* Cd2ScSbO6 (R3, No. 146): HSE06 calculated electronic band gap 3.68 eV
* FeOCl-type zirconium nitride iodide: HSE06 calculated electronic band gap 2.16 eV